DFT results

According to r2SCAN shifted to the HSE06 gap, NaAg2EuF8 (#97) has a photon energy at which the direct absorption coefficient reaches 1 μm⁻¹ of 3.47 eV, a calculated energy difference ΔE (absorption onset minus band gap) of 0.65 eV, a photon energy at which the direct absorption coefficient reaches 10 μm⁻¹ of 3.48 eV, an α_direct at λ = 589 nm of 0.00 per μm and an ideal solar cell efficiency for a 0.5 μm thick absorber with direct absorption only of 1.1 %.